Simulation summary

aluminum-doped Hf0.5Zr0.5O2 in the polar Pca2_1 phase, Al on 18.8% of cation sites with compensating V_O on 4.69% of O sites, stress-free, one quasi-random Hf13Zr13Al6O61 cell by r²SCAN+rVV10 → V per cation 32.62 Å^3, mean displacement of the anions along the polar axis from the cubic fluorite positions 0.174 Å